DFT results

| Formula | Space group | Case | Method | Density of states within about 0.4 eV of the Fermi level [states/eV per atom] |
|---|---|---|---|---|
| GaGe$_{2}$Bi | I-42d | Al$_\text{Ge}$ defect, 1 in 16 | PBEsol | 0.172 |
| Ga2AlNAs2 | P3m1 | - | r2SCAN-L | 0.084 |